Computed values

Within r²SCAN, an O atom (bonded to 1 In, 1 Ga and 1 Zn; 2.83 Å from the defect) at interstitial H (charge -1; as H on metal; nearest metals Ga at 1.6 Å, Ga at 2.1 Å, Zn at 3.3 Å, In at 3.3 Å and Ga at 3.3 Å) in amorphous InGaZnO4 (remark: such values missed their lab check; a learned potential made the glass; usually not the lowest form at this charge) is found to have a NQCC C_Q for ¹⁷O of 3.52 MHz and an asymmetry ηQ of the quadrupole coupling tensor of 0.68.